When CuMgPu2O8 (Cmmm) is calculated with r2SCAN+U, the magnetic moment per atom is 0.00 Bohr magnetons per atom.

When Ba2CaV2Si4O14 (No. 1) is calculated with r2SCAN+U, the magnetic moment per atom is 0.00 Bohr magnetons per atom.

We ran r²SCAN on MnGeO (Pmn21) and found that its magnetic moment per atom is 0.00 Bohr magnetons per atom.

When CaScBi (No. 139) is calculated with r2SCAN+rVV10, the magnetic moment per atom is 0.26 Bohr magnetons per atom.

We ran r2SCAN+rVV10 on RbCeFeS3 (No. 63) and found that its magnetic moment per atom is 0.50 Bohr magnetons per atom.

We ran r²SCAN on Zr5RhCu4 (No. 123) and found that its magnetic moment per atom is 0.00 Bohr magnetons per atom.

When CrIr3 (Pm-3m) is calculated with r²SCAN, the magnetic moment per atom is 0.33 Bohr magnetons per atom.

When K3YPu2Se6 (No. 12) is calculated with r2SCAN+rVV10, the magnetic moment per atom is 0.00 Bohr magnetons per atom.

We ran r2SCAN+rVV10 on Cs4CeNp3Se8 (No. 166) and found that its magnetic moment per atom is 0.00 Bohr magnetons per atom.

When Ce2NBr3 (I41/a) is calculated with r2SCAN+U, the magnetic moment per atom is 0.00 Bohr magnetons per atom.

When Mn2NiGaN (No. 123) is calculated with r²SCAN, the magnetic moment per atom is 0.00 Bohr magnetons per atom.

We ran r²SCAN on Fe6Ni5Zn (No. 65) and found that its magnetic moment per atom is 1.69 Bohr magnetons per atom.